DFT results

With HSE06, we obtain for a-HfO$_2$/a-In$_3$GaZn$_2$O$_8$ interface with a nearby oxygen vacancy (1.2 Å into the amorphous HfO2 from interface 2, at a site bonded to 3 Hf, Fermi level at the VBM of amorphous In3GaZn2O8, against O2 molecules) (remark: one site in one model; the defect moves or rebonds away from this site; a lower structure may be missing; not checked against measurements) a formation energy, charge state +2 of -2.61 eV. With r²SCAN+rVV10//rev-vdW-DF2, we obtain for CH$_2$CHCHNC* on the Ni-terminated δ-Ni$_2$Si(100) surface (axes b < a < c) (remark: the same calculation in rev-vdW-DF2 missed its lab check) an E$_{form}$ (ref. CH$_4$(g), NH$_3$(g), H$_2$(g)) of 5.39 eV. With rev-vdW-DF2, we obtain for surface-bound BO on PtSi (011) in the b < a < c axis setting, Si-terminated (remark: this method missed its lab check) an E$_{form}$ (ref. BH$_3$(g), H$_2$O(g), H$_2$(g)) of -1.76 eV. Calculations on SiI2N(C(CH3)(NCH3))(CH3) adsorbed on Si-terminated IrSi(011) (axes b < a < c) with r²SCAN+rVV10//rev-vdW-DF2 (remark: the same calculation in rev-vdW-DF2 missed its lab check; some starts fell apart, so it may be short-lived) yield a formation energy relative to CH$_4$(g), NH$_3$(g), SiH$_4$(g), HI(g) and H$_2$(g) of -0.44 eV.